First-principles data

## gas-phase dissociative ionization e⁻ + Hf(MeCp)2Me → Hf(MeCp)Me⁺ + MeCp + 2 e⁻
ωB97M-V//ωB97X-D3(BJ) results
remark: not checked against measurements
0 K thermochemical threshold energy: 10.65 eV

## Pca21-phase HfO2 doped with 3.12% La and 3.12% Sc (cation-site basis) and containing 1.56% compensating O vacancies (O-site basis), σ = 0, single SQS configuration, Hf30LaScO63
r2SCAN+rVV10 results
average effective coordination number of O: 3.4
average bond length lav of O: 2.131 Å

## gaseous B(SMe)3
PBE0-D3(BJ) results
total dipole moment: 0.00 D
HOMO level: -6.80 eV
theoretical H-L gap: 6.47 eV
zero-point correction: 321.6 kJ/mol
S°_298: 417 J/(mol K)
harmonic frequency of the strongest IR band: 941 1/cm

## otherwise uncovered silicon (001) surface with 2×1 periodicity, reaction Si2H5* → SiH2* + SiH3* (decomposition of an adsorbed fragment; the group's SiH3 moves to a surface Si atom that is three or more bonds from its site, and its Si atom bonds to a surface Si atom that is two bonds from its site) at the two atoms of one dimer (Si-Si2H5 and Si-H), cell cross-section 2.36 nm² parallel to the surface
RPBE//r2SCAN+rVV10 results
remark: r2SCAN+rVV10 missed its lab check on barriers; a state with two lone dangling bonds may have a lower, spin-polarized form; other bonds change too
E_act: 1.65 eV
barrier for the reverse reaction: 2.00 eV

## AlN(0001) with three NH2 and one NH3 per four outermost Al atoms, one on each, surface N atom (bonded to 3 H and Al; donating an H bond to F, donating 2 H bonds to N; level with the adsorbate-free surface's top heavy atom) beside reacted XeF2 (split into Xe (with no bond to the surface), F (with no bond to the surface) and F (on Al)), adsorption density 1.00 nm⁻²
r2SCAN ΔSCF on r2SCAN+rVV10 geometries results
remark: its lab check passed, but had no case like this; the slab has an unscreened polarization field; the slab's own field lowers the top's lines by roughly 0.55 eV against the substrate's; other products may be lower
N 1s binding energy (referenced to the vacuum level of the adsorbate-free surface, calibrated to one measured line): 404.08 eV
nitrogen 1s core-electron binding energy shift (ΔCEBE) from the same level in the substrate: 3.37 eV
initial-state contribution to the N 1s core-level shift relative to the substrate peak: 2.04 eV

## gas-phase dissociation WO2Et2 → W(O)Et2 + O
ωB97M-V//ωB97X-D3(BJ) results
remark: not checked against measurements; a ground state's spin is unsure
BDE(0 K): 7.54 eV

## gas-phase dissociative electron attachment e⁻ + ZnEt(SH) → ZnEt⁻ + SH
ωB97M-V//ωB97X-D3(BJ) results
remark: not checked against measurements
0 K thermochemical threshold energy: 2.89 eV

## alpha-Al2O3 in R-3c, Ag on Al's site, charge -2, Ag relaxed off the site, no free-carrier scattering, 1e20 defects/cm³, averaged over directions
r2SCAN + T-matrix and Boltzmann transport results
remark: this method missed its lab check on dopants that give free carriers; the defect's scattering is probably a little low; may not be converged in the phonon mesh
relative decrease in lattice thermal conductivity κL at 300 K: 34 %
excess thermal resistivity at 300 K: 13 m K/kW

## reaction Si(OH)F2-SiH3 + HF (Si-Si cleavage, aqueous, Si cluster model), 3 additional explicit H₂O, etchant at 1 mol L⁻¹, associative reaction path
ωB97M-V/SMD//B3LYP-D4 results
remark: this method missed its lab check
Gibbs free energy of the product complex relative to the separated reactants at 25 °C: -93.4 kJ/mol

## non-crystalline InGaZnO4 carrying 6.9 OH per nm² of surface, C atom (bonded to 3 H and N; one of 6 alike) of intact adsorbed SiH(NMe2)3, adsorption density 0.86 nm⁻²
PBEsol ΔSCF on r2SCAN+rVV10 geometries results
remark: not checked against measurements; one small patch, and a learned potential made the glass; the surface is metastable, as it has a lower form; at best metastable, as a reacted form is lower
C 1s XPS chemical shift vs. gas-phase SiH[N(CH3)2]3 (C bonded to 3 H and N): -0.83 eV

## solid C3H9B3Cl3N3 (SMILES CN1B(Cl)N(C)B(Cl)N(C)B1Cl), 4 formula units per primitive cell of the P-1 molecular crystal
rev-vdW-DF2 results
mass density: 1.625 g/cm3
lowest zone-center optical phonon frequency: 25 1/cm

## pristine Mo(110), trimethylgallium adsorbed on a full inhibitor layer of aniline (bound by aniline → C6H6N* + ½ H2; 2.6 per nm²), 1.54 nm² slab cell, gas phase at 10 Pa
transition-state theory on rev-vdW-DF2//r2SCAN+rVV10 results
remark: not checked against measurements; with estimated vibrations
log10(θ) at adsorption-desorption equilibrium for the intact molecule, 250 °C, reactions ignored: -7.1

## cyclo[CH2CH2CH2CH2CH2CH2CH2CH2]* on Ir(211)
optB88-vdW//rev-vdW-DF2 results
remark: the same calculation in rev-vdW-DF2 missed its lab check on binding energies
ΔG_ads (harmonic approximation, 200 °C, 10 Pa): 0.13 eV
ΔG_ads (harmonic approximation, 300 °C, 10 Pa): 0.39 eV
ΔG_ads (harmonic approximation, 400 °C, 10 Pa): 0.64 eV

## (101) surface of α-cristobalite SiO2 with a single-silanol density of 4.9 nm⁻², surface O atom (bonded to Si, and to Hf of the adsorbate; 0.3 Å below the adsorbate-free surface's top heavy atom) beside the adsorbed product of the step O-Hf(NEtMe)3* + Me2NNH2 → O-Hf(NEtMe)2(NHNMe2)* + HNEtMe (earlier: Hf(NEtMe)4 binds at O-H and loses NEtMe as HNEtMe), adsorption density 0.61 nm⁻²
r2SCAN on r2SCAN+rVV10 geometries results
remark: the product may have lower forms
ground-state Bader charge of O: -1.49 e
Bader charge on core-ionised O, counting the hole's positive charge: -0.84 e

## zinc-blende SiGe in F-43m, interstitial H next to interstitial O, an ordered alloy, charge 0, spin 1/2, about Cs symmetry, nucleus: H with 1 Si at 1.52 Å, part of the defect, 4.59 Å from the atom with the most spin
r2SCAN on HSE06 geometries results
remark: this charge is never the stable one
isotropic ¹H HFCC a_iso: 2.35 MHz
¹H anisotropic hyperfine constant b (A∥ = a + 2b): 0.56 MHz
Voronoi spin population of the atom: 0.006 electrons

## SeCl + NH2 dissociation channel of the isolated SeCl(NH2) molecule
r2SCAN-D4//ωB97X-D3(BJ) results
remark: not checked against measurements
BDE(0 K): 2.49 eV

## aqueous equilibrium [TeF5]⁻ + F⁻ ⇌ [TeF6]²⁻
r2SCAN-D4/SMD//B3LYP-D4 with no outer waters results
remark: the same calculation in ωB97M-V/SMD missed its lab check; the method's mean absolute error on like measurements is 8.8 log units
decadic logarithm of the complexation constant at 25 °C: -0.6

## beta-trisilicon tetranitride, Ti interstitial defect
DD-RSH-CAM results
distance between Ti and its nearest neighbor N in the +3 charge state: 2.25 Å
distance between Ti and its nearest neighbor N in the +2 charge state: 2.39 Å
distance between Ti and its nearest neighbor N in the +1 charge state: 2.43 Å
distance between Ti and its nearest neighbor N in the 0 charge state: 2.44 Å
distance between Ti and its nearest neighbor N in the -4 charge state: 1.96 Å

## gas-phase reaction CFCl3 → CFCl2 + Cl
a collision-limit estimate on ωB97M(2)//PBE0-D3(BJ) results
remark: not checked against measurements
log10 of an upper bound on the high-pressure rate constant in s⁻¹ at 200 °C: -16.9
log10 of an upper bound on the high-pressure rate constant in s⁻¹ at 300 °C: -10.8
log10 of an upper bound on the high-pressure rate constant in s⁻¹ at 400 °C: -6.6

## reaction Rh(hfac)(CO)2(g) + 1/2 Al(CH3)3(g) → Rh(s) + 1/2 Al(hfac)(CH3)2(g) + 1/2 Hhfac(g) + 1/4 C2H4(g) + 2 CO(g), Hhfac: hexafluoroacetylacetone (enol), hfac: hexafluoroacetylacetonate
CCSD(T) with measured sublimation enthalpies results
298 K reaction enthalpy: -0.29 eV

## gas-phase reaction In(NH2) → In + NH2
a collision-limit estimate on ωB97M(2)//PBE0-D3(BJ) results
remark: not checked against measurements; spin-orbit coupling is treated only roughly
log10 of an upper bound on the high-pressure rate constant in s⁻¹ at 200 °C: -17.9
log10 of an upper bound on the high-pressure rate constant in s⁻¹ at 300 °C: -12.1
log10 of an upper bound on the high-pressure rate constant in s⁻¹ at 400 °C: -8.0

## amorphous Ga-Zn oxide (Ga:Zn = 1:5), Zn atom (bonded to 4 O; 2.71 Å from the defect) at an O vacancy holding one H (charge +1; as H on metal; the missing O was bonded to 4 Zn; nearest metals Zn at 1.8 Å, Zn at 1.9 Å, Zn at 1.9 Å, Zn at 2.7 Å and Ga at 3.8 Å)
r²SCAN results
remark: such values missed their lab check; a learned potential made the glass
C_Q (e²qQ/h) of ⁶⁷Zn: 34.5 MHz
ηQ: 0.33

## otherwise H-covered Ge(001)-2×1, reaction SiH2CH3* → SiH* + CH4(g) (elimination from an adsorbed fragment; the group's CH3 leaves with one of its own H atoms) at the two atoms of one dimer (Ge-SiH2CH3 and Ge-H), 2.56 nm² cell
RPBE//r2SCAN+rVV10 results
remark: not checked against measurements
ΔE to the non-interacting products (reaction energy): 1.37 eV
energy change of reaction up to the adsorbed products: 1.51 eV
desorption energy of the volatile product: -0.14 eV

## Y-doped brookite TiO2 (2 Y on Ti sites and 1 oxygen vacancy per 8 f.u.), lowest in energy of the arrangements tried, cell shape and volume relaxed
GGA-PBEsol results
remark: the same calculation in r2SCAN+rVV10 missed its lab check; the brookite cell is partly reconstructed; these methods wrongly put other TiO2 phases below rutile; the brookite cell's phonons weren't tested
E − E_rutile: -147.4 meV per formula unit